Calculated properties

strontium metavanadate(001) surface [C2/c], d_slab = 8.4 Å / vdW-DF2 / electron affinity: 4.27 eV
ZrCoGe [Pnma], (010) surface, 3.9 Å film / HSE06 hybrid DFT (remark: doubtful) / electron affinity: 4.14 eV
GeSe4Sn [P21/m], freestanding sheet, 1 ML / BEEF-vdW / electron affinity: 5.70 eV
Cl4CuLi3(11-20) surface [R3m], d_slab = 3.8 Å / HSE06 hybrid DFT / electron affinity: 2.04 eV
Hf2S9SeSn3 [Cm], freestanding sheet, 1 ML / DFT-LDA / electron affinity: 5.56 eV
Cl2O2Pb2Zn [C2/m], freestanding sheet, 2L / TASK / electron affinity: 1.55 eV
BaMgBiF [P4/nmm], (100) surface, 9.3 Å film / PBEsol+D3 / electron affinity: 1.84 eV
digallium tetraiodide(100) surface [C2], d_slab = 8.2 Å / rMS-RPBEl / electron affinity: 3.48 eV
CuPt-ordered In2PAs [R3m], (11-20) surface, 6.3 Å film / DFT (PBEsol) / electron affinity: 4.64 eV
Cd2HgTe3, (010) film, about 14 Å thick ({110} on the underlying cubic axes), with S for the outermost Te / HSE06 hybrid DFT / electron affinity: 4.32 eV
cerium(IV) oxide, thin (111)-oriented layer, ~9 Å thick, outermost O replaced by S / DFT (PBEsol) / electron affinity: 6.38 eV
tribarium tungstate(010) surface [C2/m], d_slab = 9.1 Å / HSE06 hybrid DFT / electron affinity: 2.45 eV
rubidium hexachlorotellurate(IV) [I4/m], (101) face, d_slab = 17.7 Å / DFT-LDA / electron affinity: 3.76 eV
Ag2BeSe4Sn(100) surface [I-4], d_slab = 5.9 Å / r2SCAN+rVV10 / electron affinity: 5.32 eV
F6HgPb2(100) surface [Immm], d_slab = 8.2 Å / r2SCAN meta-GGA / electron affinity: 3.29 eV
Mo2S5TeW [Cm], freestanding sheet, 3L / r2SCAN+D3(BJ) (remark: doubtful) / electron affinity: 3.73 eV
full-Heusler AuBa2Sb(110) surface, d_slab = 11.5 Å / r2SCAN+D3(BJ) / electron affinity: 2.45 eV
AsOYZn(11-20) surface [R-3m], d_slab = 9.8 Å / HISS / electron affinity: 2.64 eV
HgPb2S3(010) surface [C2/m], d_slab = 14.8 Å / LAK / electron affinity: 4.04 eV
I2RbTl(10-10) surface [R-3m], d_slab = 5.8 Å / N12-SX (remark: doubtful: a label or description may not fit the structure that was computed) / electron affinity: 2.23 eV
FrLuS2(11-20) surface [P63/mmc], d_slab = 9.9 Å / HSE06 hybrid DFT / electron affinity: 1.37 eV
AgAsCaO4(100) surface [I-4], d_slab = 11.1 Å / vdW-DF2 / electron affinity: 4.18 eV
Hg2InSe(110) surface [C2/m], d_slab = 3.9 Å / r2SCAN meta-GGA / electron affinity: 3.79 eV
CdSe3Te2Zn4(010) surface [Imm2], d_slab = 8.4 Å / mBEEF / electron affinity: 3.80 eV